First-principles data

Calculations on a (112)-oriented surface of Co$_5$MnGe$_2$ (P4/mmm) with DFT-r2SCAN yield a surface energy of 1.87 J/m2.
With r2SCAN+rVV10, we obtain for the (0001) surface of Mg3H4O (R-3m) (another cut) a surface energy of 0.12 J/m2.
Calculations on the (101) surface of Bi2ZrTiO7 (P41) with DFT-r2SCAN yield a surface energy of 0.96 J/m2.
Calculations on a (221)-oriented surface of Be$_2$Zn$_3$Te$_5$ (C2) with DFT-r2SCAN yield a surface energy of 0.36 J/m2.
With DFT-r2SCAN, we obtain for a (10$\bar{1}$1)-oriented surface of Be$_{17}$Pd$_2$ (P$\bar{6}$m2) a surface energy of 1.79 J/m2.
With DFT-r2SCAN, we obtain for the (010) surface of Li2InAl (Pmma) a surface energy of 0.72 J/m2.
With r2SCAN+rVV10, we obtain for a (11$\bar{2}$0)-oriented surface of V$_2$Ti (P$\bar{3}$m1) a surface energy of 2.38 J/m2.
With DFT-r2SCAN, we obtain for a (01$\bar{1}$2)-oriented surface of AgY$_2$KO$_4$ (P$\bar{3}$m1) a surface energy of 0.72 J/m2.
Calculations on a (111)-oriented surface of HgAsP (P4$_1$2$_1$2) with DFT-r2SCAN (remark: may be polar) yield a surface energy of 0.45 J/m2.
Calculations on a ($\bar{1}$21)-oriented surface of C$_{10}$H$_{17}$ (P$\bar{1}$) with r2SCAN+rVV10 yield a surface energy of 0.11 J/m2.
With DFT-r2SCAN, we obtain for a (10$\bar{1}$3)-oriented surface of Ca$_3$BaNa$_3$ (P$\bar{6}$m2) a surface energy of 0.36 J/m2.
With r2SCAN+rVV10, we obtain for a (011)-oriented surface of SnBe$_2$Cs$_4$GeTe$_8$ (F222) a surface energy of 0.17 J/m2.
Calculations on a (100)-oriented surface of Cs$_2$NO$_3$I (Pnma) with DFT-r2SCAN yield a surface energy of 0.12 J/m2.
With DFT-r2SCAN, we obtain for a (100)-oriented surface of ordered W$_{0.5}$Mo$_{0.5}$Te$_2$ (Pmma) a surface energy of 0.04 J/m2.
Calculations on a (213)-oriented surface of Ga$_3$Mo$_2$Ta$_7$ (P4$_2$/mmc) with DFT-r2SCAN yield a surface energy of 2.19 J/m2.
Calculations on a (221)-oriented surface of SnAlNb$_6$ (Pm$\bar{3}$) with DFT-PBEsol yield a surface energy of 2.19 J/m2.
Calculations on a (0001)-oriented surface of W$_2$ZrO$_8$ (P$\bar{3}$m1) with DFT-r2SCAN yield a surface energy of 0.17 J/m2.
Calculations on a (110)-oriented surface of Au$_5$ZrSc$_4$ (C2/m) with DFT-r2SCAN yield a surface energy of 1.31 J/m2.
Calculations on the (110) surface of LaDyTi2O5S2 (I4mm) with DFT-r2SCAN yield a surface energy of 0.96 J/m2.
Calculations on a (111)-oriented surface of AgTlGeTe$_3$ (Cc) with DFT-r2SCAN (remark: perhaps lowered by a distortion) yield a surface energy of 0.13 J/m2.
Calculations on the (100) surface of Ge2As2S7 (Pc) with DFT-r2SCAN yield a surface energy of 0.01 J/m2.
Calculations on a (20$\bar{2}$1)-oriented surface of ReB$_3$ (P$\bar{6}$m2) with DFT-r2SCAN yield a surface energy of 3.40 J/m2.
With r2SCAN+rVV10, we obtain for the (011) surface of BaAg2P4 (Fddd) a surface energy of 0.75 J/m2.
Calculations on the (011) surface of Ba2WO5 (Pca21) with DFT-r2SCAN yield a surface energy of 0.56 J/m2.